Simulation summary

[rev-vdW-DF2] CH2CH2OH adsorbed on Ir(111) precovered with 1.9 (EtCp) per nm², 1.61 nm² cell: net atoms-in-molecules (AIM) charge of the adsorbate = -0.15 e, adsorbate-induced work function change = -0.12 eV, highest harmonic vibrational frequency of the adsorbate = 3408 cm⁻¹